Relaxed structures from a DFT study of these cases:
- a 2-atom Ir cluster on bare monoclinic WO3(001)
- a single Ir adatom on bare monoclinic WO3(001)
- a 3-atom Ir cluster on bare monoclinic WO3(001)
- a 4-atom Ir cluster on bare monoclinic WO3(001)
- a 5-atom Ir cluster on bare monoclinic WO3(001)
- a 6-atom Ir cluster on bare monoclinic WO3(001)

They can include metastable forms and reference structures, such as a clean host or a free molecule. Learned potentials proposed many of the starting structures, and made any amorphous part.

A slab (Ir5O96W32, net moment 0.9 μB), relaxed in r2SCAN+rVV10 with the first 64 atoms held:
133
Lattice="10.4162 0 0 -0.0416 10.4161 0 0 0 34.3" pbc="T T F"
O 4.424 1.112 2
O 9.318 1.441 2.007
O 9.612 6.32 2
O 4.089 6.649 2.007
W 4.149 1.048 3.661
W 9.276 1.123 3.662
O 8.126 4.812 3.746
O 2.88 4.854 3.699
W 4.048 6.331 3.662
W 9.336 6.256 3.661
O 2.897 10.02 3.746
O 8.067 10.062 3.699
O 2.665 2.281 3.782
O 5.56 5.126 3.781
O 7.852 7.489 3.782
O 0.332 10.335 3.781
O 7.857 2.3 4.171
O 0.109 2.528 4.24
O 5.28 2.56 4.194
O 0.368 5.108 4.168
O 2.628 7.508 4.171
O 5.297 7.736 4.24
O 0.051 7.768 4.194
O 5.555 10.316 4.168
W 1.564 3.659 4.407
W 6.673 3.763 4.408
W 6.751 8.867 4.407
W 1.444 8.971 4.408
O 9.296 0.739 5.964
O 3.805 1.02 5.976
O 4.067 5.947 5.964
O 8.992 6.228 5.976
O 1.916 3.687 6.095
O 6.723 4.072 6.104
O 7.103 8.895 6.095
O 1.494 9.28 6.104
W 4.214 0.994 7.665
W 9.344 1.102 7.664
O 0.459 2.131 7.727
O 5.624 2.179 7.666
O 8.207 2.538 7.728
O 0.05 4.708 7.725
W 9.402 6.202 7.665
W 4.115 6.31 7.664
O 5.646 7.339 7.727
O 0.395 7.387 7.666
O 2.978 7.746 7.728
O 5.237 9.916 7.725
O 3.039 2.491 8.233
O 5.211 4.751 8.222
O 2.626 5.152 8.223
O 8.226 7.699 8.233
O -0.018 9.959 8.222
O 7.813 10.36 8.223
W 1.601 3.622 8.293
W 6.707 3.694 8.293
O 7.883 5.107 8.284
W 6.788 8.83 8.293
W 1.478 8.902 8.293
O 2.654 10.315 8.284
O 4.554 1.029 9.857
O 9.432 1.367 9.868
O 9.741 6.237 9.857
O 4.203 6.575 9.868
O 6.743 3.292 9.992
O 1.218 3.589 9.992
O 1.512 8.492 9.986
O 6.414 8.792 10.001
W 4.214 1.021 11.56
W 9.439 0.99 11.562
O 3.036 4.739 11.592
W 4.199 6.194 11.561
W 9.412 6.223 11.556
O 8.224 9.944 11.598
O 2.736 2.155 11.65
O 8.293 4.704 11.672
O 5.694 5.073 11.702
O 7.911 7.334 11.672
O 3.061 9.916 11.688
O 0.468 10.28 11.686
O 7.959 2.117 12.109
O 5.326 2.487 12.11
O 0.46 5.096 12.1
O 2.726 7.325 12.087
O 0.078 7.691 12.088
O 5.651 10.29 12.117
O 0.142 2.438 12.165
W 1.586 3.613 12.191
W 6.837 3.598 12.189
O 5.33 7.648 12.174
W 1.595 8.798 12.191
W 6.776 8.813 12.168
O 9.439 0.596 13.747
O 3.853 1 13.706
O 4.144 5.814 13.75
O 9.098 6.158 13.809
O 1.883 3.636 13.93
O 7.139 8.78 13.925
O 6.894 3.893 13.952
O 1.576 8.986 13.95
W 9.481 0.888 15.436
W 4.294 0.968 15.363
W 4.232 6.089 15.441
O 5.745 2.099 15.462
W 9.366 6.16 15.498
O 5.341 9.908 15.496
O 5.689 7.261 15.625
O 0.535 2.064 15.68
O 8.378 2.393 15.742
O 0.138 4.713 15.846
O 0.442 7.28 15.814
O 3.102 7.578 15.81
O 2.754 10.252 15.914
O 3.19 2.466 15.963
W 6.887 3.547 16.031
O 5.356 4.712 16.049
W 6.832 8.752 15.976
O 7.974 10.265 16.038
W 1.595 3.579 16.12
O 2.774 5.058 16.098
O 8.3 7.591 16.12
W 1.604 8.704 16.119
O 0.127 9.928 16.093
O 8.021 5.023 16.184
O 6.735 3.165 17.794
O 6.416 8.847 17.75
O 1.504 3.395 17.916
O 1.686 8.689 17.937
Ir 3.01 10.27 18.012
Ir 3.221 2.222 18.104
Ir 5.268 10.098 18.69
Ir 5.49 2.021 18.773
Ir 3.724 0.915 20.199

A slab (Ir5O96W32, net moment 0.1 μB), relaxed in r2SCAN+rVV10 with the first 64 atoms held:
133
Lattice="10.4162 0 0 -0.0416 10.4161 0 0 0 34.3" pbc="T T F"
O 4.424 1.112 2
O 9.318 1.441 2.007
O 9.612 6.32 2
O 4.089 6.649 2.007
W 4.149 1.048 3.661
W 9.276 1.123 3.662
O 8.126 4.812 3.746
O 2.88 4.854 3.699
W 4.048 6.331 3.662
W 9.336 6.256 3.661
O 2.897 10.02 3.746
O 8.067 10.062 3.699
O 2.665 2.281 3.782
O 5.56 5.126 3.781
O 7.852 7.489 3.782
O 0.332 10.335 3.781
O 7.857 2.3 4.171
O 0.109 2.528 4.24
O 5.28 2.56 4.194
O 0.368 5.108 4.168
O 2.628 7.508 4.171
O 5.297 7.736 4.24
O 0.051 7.768 4.194
O 5.555 10.316 4.168
W 1.564 3.659 4.407
W 6.673 3.763 4.408
W 6.751 8.867 4.407
W 1.444 8.971 4.408
O 9.296 0.739 5.964
O 3.805 1.02 5.976
O 4.067 5.947 5.964
O 8.992 6.228 5.976
O 1.916 3.687 6.095
O 6.723 4.072 6.104
O 7.103 8.895 6.095
O 1.494 9.28 6.104
W 4.214 0.994 7.665
W 9.344 1.102 7.664
O 0.459 2.131 7.727
O 5.624 2.179 7.666
O 8.207 2.538 7.728
O 0.05 4.708 7.725
W 9.402 6.202 7.665
W 4.115 6.31 7.664
O 5.646 7.339 7.727
O 0.395 7.387 7.666
O 2.978 7.746 7.728
O 5.237 9.916 7.725
O 3.039 2.491 8.233
O 5.211 4.751 8.222
O 2.626 5.152 8.223
O 8.226 7.699 8.233
O -0.018 9.959 8.222
O 7.813 10.36 8.223
W 1.601 3.622 8.293
W 6.707 3.694 8.293
O 7.883 5.107 8.284
W 6.788 8.83 8.293
W 1.478 8.902 8.293
O 2.654 10.315 8.284
O 4.554 1.029 9.857
O 9.432 1.367 9.868
O 9.741 6.237 9.857
O 4.203 6.575 9.868
O 6.729 3.25 9.98
O 1.232 3.578 9.998
O 1.509 8.463 9.988
O 6.413 8.788 9.995
W 4.194 0.983 11.554
W 9.472 0.962 11.556
O 3.075 4.71 11.589
O 8.312 4.656 11.588
O 5.739 5.071 11.625
W 4.253 6.163 11.555
W 9.368 6.178 11.565
O 3.098 9.869 11.591
O 8.255 9.922 11.584
O 0.504 10.279 11.63
O 2.726 2.103 11.673
O 7.927 7.335 11.677
O 7.954 2.083 12.094
O 5.296 2.484 12.121
O 0.498 5.094 12.101
O 2.734 7.293 12.104
O 0.097 7.69 12.137
W 1.61 8.745 12.124
O 5.676 10.32 12.07
O 0.143 2.44 12.166
W 6.826 3.531 12.16
W 1.597 3.613 12.179
O 5.333 7.649 12.156
W 6.773 8.836 12.175
O 9.426 0.574 13.703
O 4.252 5.767 13.71
O 9.041 6.016 13.687
O 3.91 0.82 13.799
O 1.964 3.574 13.908
O 6.865 3.846 13.898
O 7.041 8.889 13.913
O 1.739 9.163 13.869
O 0.555 7.331 15.121
W 9.539 6.228 15.345
W 9.488 0.871 15.396
W 4.289 6.069 15.404
W 4.235 0.929 15.488
O 0.513 2.051 15.648
O 5.674 2.072 15.572
O 0.239 4.721 15.563
O 3.158 7.576 15.64
O 8.357 2.365 15.656
O 5.723 7.273 15.656
O 8.393 7.669 15.754
W 1.693 8.753 15.862
O 0.178 9.9 15.948
W 6.894 3.503 16.024
O 5.407 4.716 16.041
O 5.386 9.926 15.958
O 3.126 2.332 16.116
W 1.65 3.541 16.054
O 2.846 5.031 16.061
O 8.071 5.06 16.051
W 6.87 8.74 16.093
O 8.033 10.262 16.104
O 2.835 10.171 16.217
O 1.293 8.09 17.523
O 6.711 3.078 17.824
O 1.21 3.61 17.79
O 6.938 8.377 17.846
Ir 7.892 4.659 18.075
Ir 10.327 6.935 18.162
Ir 10.222 4.672 18.741
Ir 8.069 6.984 18.795
Ir 8.527 5.207 20.392

A slab (Ir5O96W32, net moment 0.9 μB), relaxed in r2SCAN+rVV10 with the first 64 atoms held:
133
Lattice="10.4162 0 0 -0.0416 10.4161 0 0 0 34.3" pbc="T T F"
O 4.424 1.112 2
O 9.318 1.441 2.007
O 9.612 6.32 2
O 4.089 6.649 2.007
W 4.149 1.048 3.661
W 9.276 1.123 3.662
O 8.126 4.812 3.746
O 2.88 4.854 3.699
W 4.048 6.331 3.662
W 9.336 6.256 3.661
O 2.897 10.02 3.746
O 8.067 10.062 3.699
O 2.665 2.281 3.782
O 5.56 5.126 3.781
O 7.852 7.489 3.782
O 0.332 10.335 3.781
O 7.857 2.3 4.171
O 0.109 2.528 4.24
O 5.28 2.56 4.194
O 0.368 5.108 4.168
O 2.628 7.508 4.171
O 5.297 7.736 4.24
O 0.051 7.768 4.194
O 5.555 10.316 4.168
W 1.564 3.659 4.407
W 6.673 3.763 4.408
W 6.751 8.867 4.407
W 1.444 8.971 4.408
O 9.296 0.739 5.964
O 3.805 1.02 5.976
O 4.067 5.947 5.964
O 8.992 6.228 5.976
O 1.916 3.687 6.095
O 6.723 4.072 6.104
O 7.103 8.895 6.095
O 1.494 9.28 6.104
W 4.214 0.994 7.665
W 9.344 1.102 7.664
O 0.459 2.131 7.727
O 5.624 2.179 7.666
O 8.207 2.538 7.728
O 0.05 4.708 7.725
W 9.402 6.202 7.665
W 4.115 6.31 7.664
O 5.646 7.339 7.727
O 0.395 7.387 7.666
O 2.978 7.746 7.728
O 5.237 9.916 7.725
O 3.039 2.491 8.233
O 5.211 4.751 8.222
O 2.626 5.152 8.223
O 8.226 7.699 8.233
O -0.018 9.959 8.222
O 7.813 10.36 8.223
W 1.601 3.622 8.293
W 6.707 3.694 8.293
O 7.883 5.107 8.284
W 6.788 8.83 8.293
W 1.478 8.902 8.293
O 2.654 10.315 8.284
O 4.554 1.029 9.857
O 9.432 1.367 9.868
O 9.741 6.237 9.857
O 4.203 6.575 9.868
O 6.731 3.285 9.992
O 1.234 3.585 10.001
O 1.507 8.481 9.986
O 6.406 8.786 9.995
W 4.207 1.001 11.559
W 9.445 0.958 11.554
O 3.063 4.719 11.614
O 8.301 4.69 11.646
W 4.21 6.189 11.558
W 9.394 6.218 11.558
O 3.079 9.886 11.644
O 8.228 9.925 11.565
O 2.73 2.123 11.668
O 5.7 5.082 11.699
O 7.911 7.333 11.663
O 0.486 10.274 11.669
O 7.952 2.111 12.096
O 5.313 2.483 12.118
O 0.477 5.089 12.1
O 2.711 7.292 12.079
O 0.079 7.695 12.119
O 5.667 10.303 12.101
O 0.149 2.435 12.179
W 1.583 3.609 12.177
W 6.831 3.574 12.166
O 5.31 7.655 12.162
W 1.609 8.774 12.183
W 6.764 8.814 12.179
O 9.382 0.545 13.639
O 3.876 0.879 13.74
O 9.067 6.114 13.743
O 4.16 5.885 13.84
O 1.947 3.636 13.926
O 6.854 3.893 13.929
O 7.062 8.779 13.93
O 1.697 9.008 13.941
W 9.463 0.913 15.312
W 4.201 0.94 15.424
O 0.53 2.076 15.397
W 9.39 6.155 15.427
O 5.667 2.12 15.539
O 8.346 2.407 15.522
W 4.222 6.093 15.538
O 0.461 7.299 15.625
O 0.176 4.726 15.754
O 5.668 7.307 15.805
O 5.351 9.955 15.827
O 0.138 9.941 15.863
O 7.972 10.271 15.894
W 1.621 3.512 15.998
W 6.863 3.538 15.973
O 3.074 7.543 15.988
O 8.327 7.584 16.039
O 3.129 2.344 16.069
O 5.396 4.732 16.141
O 2.798 4.973 16.144
O 8.047 5.007 16.109
W 1.609 8.748 16.073
W 6.832 8.769 16.065
O 2.796 10.205 16.09
O 7.011 3.053 17.74
O 1.214 3.207 17.765
O 1.315 8.739 17.875
O 6.858 8.882 17.885
Ir 0.124 1.907 18.68
Ir 8.163 1.877 18.733
Ir 0.116 9.944 18.857
Ir 8.153 9.93 18.913
Ir 9.423 0.842 20.619

A slab (Ir5O96W32, net moment 2.7 μB), relaxed in r2SCAN+rVV10 with the first 64 atoms held:
133
Lattice="10.4162 0 0 -0.0416 10.4161 0 0 0 34.3" pbc="T T F"
O 4.424 1.112 2
O 9.318 1.441 2.007
O 9.612 6.32 2
O 4.089 6.649 2.007
W 4.149 1.048 3.661
W 9.276 1.123 3.662
O 8.126 4.812 3.746
O 2.88 4.854 3.699
W 4.048 6.331 3.662
W 9.336 6.256 3.661
O 2.897 10.02 3.746
O 8.067 10.062 3.699
O 2.665 2.281 3.782
O 5.56 5.126 3.781
O 7.852 7.489 3.782
O 0.332 10.335 3.781
O 7.857 2.3 4.171
O 0.109 2.528 4.24
O 5.28 2.56 4.194
O 0.368 5.108 4.168
O 2.628 7.508 4.171
O 5.297 7.736 4.24
O 0.051 7.768 4.194
O 5.555 10.316 4.168
W 1.564 3.659 4.407
W 6.673 3.763 4.408
W 6.751 8.867 4.407
W 1.444 8.971 4.408
O 9.296 0.739 5.964
O 3.805 1.02 5.976
O 4.067 5.947 5.964
O 8.992 6.228 5.976
O 1.916 3.687 6.095
O 6.723 4.072 6.104
O 7.103 8.895 6.095
O 1.494 9.28 6.104
W 4.214 0.994 7.665
W 9.344 1.102 7.664
O 0.459 2.131 7.727
O 5.624 2.179 7.666
O 8.207 2.538 7.728
O 0.05 4.708 7.725
W 9.402 6.202 7.665
W 4.115 6.31 7.664
O 5.646 7.339 7.727
O 0.395 7.387 7.666
O 2.978 7.746 7.728
O 5.237 9.916 7.725
O 3.039 2.491 8.233
O 5.211 4.751 8.222
O 2.626 5.152 8.223
O 8.226 7.699 8.233
O -0.018 9.959 8.222
O 7.813 10.36 8.223
W 1.601 3.622 8.293
W 6.707 3.694 8.293
O 7.883 5.107 8.284
W 6.788 8.83 8.293
W 1.478 8.902 8.293
O 2.654 10.315 8.284
O 4.554 1.029 9.857
O 9.432 1.367 9.868
O 9.741 6.237 9.857
O 4.203 6.575 9.868
O 6.765 3.243 9.987
O 1.24 3.614 10.011
O 1.525 8.463 9.996
O 6.439 8.817 10.008
W 9.494 0.969 11.549
W 4.201 1.018 11.552
O 3.059 4.734 11.639
O 8.335 4.677 11.637
O 5.751 5.056 11.569
W 4.285 6.17 11.555
W 9.377 6.224 11.552
O 3.088 9.896 11.642
O 0.51 10.28 11.579
O 2.732 2.143 11.651
O 7.916 7.336 11.67
O 8.277 9.928 11.685
O 7.972 2.068 12.115
O 0.139 2.465 12.099
O 5.32 2.489 12.117
W 6.866 3.539 12.136
O 0.472 5.117 12.14
O 2.741 7.318 12.134
O 0.083 7.696 12.107
O 5.338 7.658 12.131
W 1.618 8.757 12.118
O 5.663 10.32 12.127
W 1.58 3.643 12.162
W 6.778 8.85 12.214
O 4.373 5.77 13.63
O 3.828 0.919 13.718
O 9.691 0.661 13.758
O 8.996 6.146 13.807
O 1.823 3.534 13.934
O 6.95 3.865 13.875
O 7.065 8.792 13.948
O 1.545 9.163 13.878
O 3.145 7.717 15.161
W 4.149 6.209 15.296
W 4.201 0.993 15.388
W 9.539 0.881 15.452
O 5.749 2.034 15.464
W 9.343 6.208 15.484
O 8.428 2.422 15.629
O 0.435 7.317 15.569
O 5.789 7.218 15.665
O 5.345 9.923 15.726
O 5.414 4.643 15.807
O 0.125 4.743 15.787
O 2.756 5.134 15.77
W 1.647 8.783 15.891
O 8.018 10.319 15.887
O 0.526 2.077 15.971
O 3.184 2.441 15.984
W 6.921 3.464 15.988
W 1.616 3.587 16.038
O 8.315 7.65 16.146
O 2.812 10.266 16.06
O 7.995 5.05 16.231
W 6.805 8.859 16.229
O 0.167 9.906 16.163
Ir 5.668 5.962 17.444
O 2.066 8.174 17.541
O 6.686 3.117 17.731
O 1.77 3.823 17.825
O 7.052 9.47 17.976
Ir 3.571 7.074 18.204
Ir 5.746 8.128 18.441
Ir 5.213 4.094 18.794
Ir 3.024 4.905 18.893

A slab (Ir5O96W32, net moment 1 μB), relaxed in r2SCAN+rVV10 with the first 64 atoms held:
133
Lattice="10.4162 0 0 -0.0416 10.4161 0 0 0 34.3" pbc="T T F"
O 4.424 1.112 2
O 9.318 1.441 2.007
O 9.612 6.32 2
O 4.089 6.649 2.007
W 4.149 1.048 3.661
W 9.276 1.123 3.662
O 8.126 4.812 3.746
O 2.88 4.854 3.699
W 4.048 6.331 3.662
W 9.336 6.256 3.661
O 2.897 10.02 3.746
O 8.067 10.062 3.699
O 2.665 2.281 3.782
O 5.56 5.126 3.781
O 7.852 7.489 3.782
O 0.332 10.335 3.781
O 7.857 2.3 4.171
O 0.109 2.528 4.24
O 5.28 2.56 4.194
O 0.368 5.108 4.168
O 2.628 7.508 4.171
O 5.297 7.736 4.24
O 0.051 7.768 4.194
O 5.555 10.316 4.168
W 1.564 3.659 4.407
W 6.673 3.763 4.408
W 6.751 8.867 4.407
W 1.444 8.971 4.408
O 9.296 0.739 5.964
O 3.805 1.02 5.976
O 4.067 5.947 5.964
O 8.992 6.228 5.976
O 1.916 3.687 6.095
O 6.723 4.072 6.104
O 7.103 8.895 6.095
O 1.494 9.28 6.104
W 4.214 0.994 7.665
W 9.344 1.102 7.664
O 0.459 2.131 7.727
O 5.624 2.179 7.666
O 8.207 2.538 7.728
O 0.05 4.708 7.725
W 9.402 6.202 7.665
W 4.115 6.31 7.664
O 5.646 7.339 7.727
O 0.395 7.387 7.666
O 2.978 7.746 7.728
O 5.237 9.916 7.725
O 3.039 2.491 8.233
O 5.211 4.751 8.222
O 2.626 5.152 8.223
O 8.226 7.699 8.233
O -0.018 9.959 8.222
O 7.813 10.36 8.223
W 1.601 3.622 8.293
W 6.707 3.694 8.293
O 7.883 5.107 8.284
W 6.788 8.83 8.293
W 1.478 8.902 8.293
O 2.654 10.315 8.284
O 4.554 1.029 9.857
O 9.432 1.367 9.868
O 9.741 6.237 9.857
O 4.203 6.575 9.868
O 6.759 3.294 10.003
O 1.216 3.599 10.002
O 1.523 8.489 9.993
O 6.419 8.801 10.014
W 4.196 1.038 11.553
W 9.463 0.973 11.554
O 2.72 2.147 11.633
O 3.057 4.726 11.594
W 4.219 6.18 11.554
W 9.4 6.245 11.551
O 8.251 9.932 11.616
O 8.319 4.698 11.694
O 5.716 5.085 11.687
O 7.895 7.325 11.658
O 3.082 9.911 11.701
O 0.495 10.295 11.655
O 7.957 2.094 12.112
O 5.325 2.502 12.088
O 0.473 5.125 12.095
O 2.718 7.301 12.087
O 0.059 7.716 12.06
W 6.756 8.829 12.143
O 5.667 10.314 12.117
O 0.13 2.454 12.16
W 1.566 3.636 12.166
W 6.857 3.577 12.156
O 5.311 7.662 12.169
W 1.611 8.778 12.166
O 9.497 0.59 13.748
O 3.884 1.034 13.679
O 4.152 5.807 13.74
O 9.143 6.2 13.826
O 1.861 3.656 13.906
O 6.904 3.873 13.926
O 7.126 8.771 13.904
O 1.552 8.971 13.915
W 4.33 0.965 15.336
W 9.501 0.874 15.44
W 4.235 6.082 15.431
O 5.306 9.871 15.425
O 5.803 2.047 15.455
W 9.413 6.177 15.518
O 0.575 2.047 15.703
O 8.425 2.411 15.711
O 5.706 7.223 15.656
O 3.145 7.627 15.732
O 0.145 4.709 15.822
O 2.701 10.329 15.812
O 3.263 2.538 15.872
O 0.469 7.28 15.86
W 6.922 3.557 15.995
O 5.355 4.679 15.989
W 6.837 8.742 15.954
O 7.964 10.279 15.99
W 1.627 3.562 16.111
O 2.775 5.1 16.114
O 8.313 7.601 16.144
W 1.657 8.727 16.139
O 0.124 9.916 16.113
O 8.033 5.035 16.184
O 6.691 3.131 17.727
O 6.307 8.95 17.663
O 1.418 3.459 17.921
O 1.739 8.591 17.939
Ir 2.851 10.373 17.895
Ir 3.14 2.341 17.996
Ir 5.399 2.054 18.744
Ir 5.135 10.134 18.688
Ir 3.542 1.007 20.098

A slab (Ir5O96W32, net moment 0.5 μB), relaxed in r2SCAN+rVV10 with the first 64 atoms held:
133
Lattice="10.4162 0 0 -0.0416 10.4161 0 0 0 34.3" pbc="T T F"
O 4.424 1.112 2
O 9.318 1.441 2.007
O 9.612 6.32 2
O 4.089 6.649 2.007
W 4.149 1.048 3.661
W 9.276 1.123 3.662
O 8.126 4.812 3.746
O 2.88 4.854 3.699
W 4.048 6.331 3.662
W 9.336 6.256 3.661
O 2.897 10.02 3.746
O 8.067 10.062 3.699
O 2.665 2.281 3.782
O 5.56 5.126 3.781
O 7.852 7.489 3.782
O 0.332 10.335 3.781
O 7.857 2.3 4.171
O 0.109 2.528 4.24
O 5.28 2.56 4.194
O 0.368 5.108 4.168
O 2.628 7.508 4.171
O 5.297 7.736 4.24
O 0.051 7.768 4.194
O 5.555 10.316 4.168
W 1.564 3.659 4.407
W 6.673 3.763 4.408
W 6.751 8.867 4.407
W 1.444 8.971 4.408
O 9.296 0.739 5.964
O 3.805 1.02 5.976
O 4.067 5.947 5.964
O 8.992 6.228 5.976
O 1.916 3.687 6.095
O 6.723 4.072 6.104
O 7.103 8.895 6.095
O 1.494 9.28 6.104
W 4.214 0.994 7.665
W 9.344 1.102 7.664
O 0.459 2.131 7.727
O 5.624 2.179 7.666
O 8.207 2.538 7.728
O 0.05 4.708 7.725
W 9.402 6.202 7.665
W 4.115 6.31 7.664
O 5.646 7.339 7.727
O 0.395 7.387 7.666
O 2.978 7.746 7.728
O 5.237 9.916 7.725
O 3.039 2.491 8.233
O 5.211 4.751 8.222
O 2.626 5.152 8.223
O 8.226 7.699 8.233
O -0.018 9.959 8.222
O 7.813 10.36 8.223
W 1.601 3.622 8.293
W 6.707 3.694 8.293
O 7.883 5.107 8.284
W 6.788 8.83 8.293
W 1.478 8.902 8.293
O 2.654 10.315 8.284
O 4.554 1.029 9.857
O 9.432 1.367 9.868
O 9.741 6.237 9.857
O 4.203 6.575 9.868
O 6.753 3.282 10.007
O 1.211 3.597 10.011
O 1.515 8.495 10.006
O 6.41 8.814 10.018
W 4.182 1.029 11.547
W 9.463 0.977 11.55
W 9.378 6.239 11.549
O 2.7 2.123 11.611
O 3.052 4.718 11.581
O 5.724 5.072 11.647
W 4.233 6.171 11.552
O 7.899 7.337 11.615
O 8.25 9.935 11.604
O 8.311 4.685 11.686
O 3.079 9.895 11.657
O 0.483 10.294 11.678
O 7.937 2.083 12.102
O 0.106 2.458 12.146
O 5.294 2.498 12.094
W 1.56 3.632 12.123
W 6.838 3.557 12.143
O 0.472 5.114 12.111
O 2.722 7.3 12.107
O 0.074 7.707 12.094
W 1.616 8.77 12.148
W 6.753 8.844 12.118
O 5.653 10.317 12.119
O 5.324 7.655 12.161
O 3.829 0.965 13.715
O 4.218 5.762 13.661
O 9.054 6.188 13.716
O 9.43 0.634 13.795
O 1.874 3.543 13.88
O 6.852 3.815 13.933
O 7.15 8.817 13.879
O 1.627 9.079 13.914
W 4.239 6.149 15.338
W 4.188 0.967 15.392
W 9.394 6.185 15.398
O 5.772 7.213 15.401
W 9.498 0.851 15.49
O 5.726 2.041 15.609
O 0.48 7.288 15.581
O 3.177 7.658 15.555
O 5.348 9.905 15.579
O 0.108 4.705 15.7
O 0.512 2.066 15.761
O 2.719 5.113 15.798
O 8.366 2.353 15.937
W 6.819 8.767 15.905
O 3.17 2.432 15.99
W 6.923 3.487 15.991
W 1.625 3.572 15.974
O 5.269 4.664 16
O 7.997 5.024 16.017
O 8.35 7.594 16.049
W 1.65 8.748 16.002
O 0.162 9.91 16.11
O 7.984 10.223 16.103
O 2.828 10.258 16.105
O 6.367 8.5 17.658
O 6.559 3.526 17.766
O 1.585 3.678 17.793
O 1.765 8.342 17.751
Ir 5.103 4.944 18.081
Ir 5.146 7.291 18.524
Ir 2.819 4.869 18.741
Ir 2.82 7.22 18.949
Ir 4.426 5.808 20.36

A slab (Ir5O96W32, net moment 2.4 μB), relaxed in PBEsol with the first 64 atoms held:
133
Lattice="10.4162 0 0 -0.0416 10.4161 0 0 0 34.3" pbc="T T F"
O 4.424 1.112 2
O 9.318 1.441 2.007
O 9.612 6.32 2
O 4.089 6.649 2.007
W 4.149 1.048 3.661
W 9.276 1.123 3.662
O 8.126 4.812 3.746
O 2.88 4.854 3.699
W 4.048 6.331 3.662
W 9.336 6.256 3.661
O 2.897 10.02 3.746
O 8.067 10.062 3.699
O 2.665 2.281 3.782
O 5.56 5.126 3.781
O 7.852 7.489 3.782
O 0.332 10.335 3.781
O 7.857 2.3 4.171
O 0.109 2.528 4.24
O 5.28 2.56 4.194
O 0.368 5.108 4.168
O 2.628 7.508 4.171
O 5.297 7.736 4.24
O 0.051 7.768 4.194
O 5.555 10.316 4.168
W 1.564 3.659 4.407
W 6.673 3.763 4.408
W 6.751 8.867 4.407
W 1.444 8.971 4.408
O 9.296 0.739 5.964
O 3.805 1.02 5.976
O 4.067 5.947 5.964
O 8.992 6.228 5.976
O 1.916 3.687 6.095
O 6.723 4.072 6.104
O 7.103 8.895 6.095
O 1.494 9.28 6.104
W 4.214 0.994 7.665
W 9.344 1.102 7.664
O 0.459 2.131 7.727
O 5.624 2.179 7.666
O 8.207 2.538 7.728
O 0.05 4.708 7.725
W 9.402 6.202 7.665
W 4.115 6.31 7.664
O 5.646 7.339 7.727
O 0.395 7.387 7.666
O 2.978 7.746 7.728
O 5.237 9.916 7.725
O 3.039 2.491 8.233
O 5.211 4.751 8.222
O 2.626 5.152 8.223
O 8.226 7.699 8.233
O -0.018 9.959 8.222
O 7.813 10.36 8.223
W 1.601 3.622 8.293
W 6.707 3.694 8.293
O 7.883 5.107 8.284
W 6.788 8.83 8.293
W 1.478 8.902 8.293
O 2.654 10.315 8.284
O 4.554 1.029 9.857
O 9.432 1.367 9.868
O 9.741 6.237 9.857
O 4.203 6.575 9.868
O 6.758 3.28 10.003
O 1.273 3.61 10.025
O 1.52 8.498 10.011
O 6.472 8.815 10.02
W 4.242 1.008 11.568
W 9.465 1.012 11.567
O 5.733 5.069 11.631
W 4.254 6.215 11.575
W 9.416 6.215 11.567
O 0.492 10.294 11.631
O 2.754 2.158 11.708
O 8.323 4.701 11.671
O 3.057 4.756 11.683
O 7.939 7.348 11.723
O 3.075 9.924 11.672
O 8.278 9.948 11.728
O 7.973 2.1 12.097
O 0.144 2.475 12.091
O 5.331 2.489 12.116
O 0.474 5.113 12.12
O 2.746 7.351 12.118
O 0.094 7.696 12.107
O 5.347 7.675 12.114
W 1.597 8.804 12.128
O 5.671 10.317 12.102
W 1.608 3.624 12.172
W 6.845 3.587 12.151
W 6.809 8.832 12.226
O 4.367 5.859 13.649
O 3.888 0.915 13.735
O 9.678 0.737 13.793
O 9.048 6.147 13.831
O 6.948 3.843 13.913
O 1.531 9.152 13.91
O 1.781 3.547 13.965
O 7.035 8.802 13.977
O 3.144 7.757 15.201
W 4.139 6.24 15.336
W 4.218 0.996 15.419
W 9.532 0.913 15.499
O 5.738 2.062 15.529
W 9.355 6.216 15.521
O 0.443 7.334 15.635
O 8.416 2.425 15.72
O 5.787 7.243 15.714
O 5.412 4.687 15.821
O 0.134 4.762 15.842
O 2.754 5.148 15.773
O 5.352 9.946 15.775
W 1.645 8.806 15.916
O 8.023 10.316 15.912
O 0.517 2.093 16.036
O 3.173 2.454 15.988
W 6.91 3.499 16.02
W 1.629 3.595 16.056
O 2.805 10.291 16.081
O 8.32 7.663 16.166
O 0.168 9.93 16.199
O 8.007 5.07 16.252
W 6.818 8.865 16.259
Ir 5.662 5.979 17.462
O 2.107 8.184 17.568
O 6.644 3.166 17.78
O 1.817 3.869 17.85
O 7.057 9.472 18.019
Ir 3.578 7.089 18.236
Ir 5.751 8.136 18.474
Ir 5.22 4.125 18.825
Ir 3.03 4.92 18.94
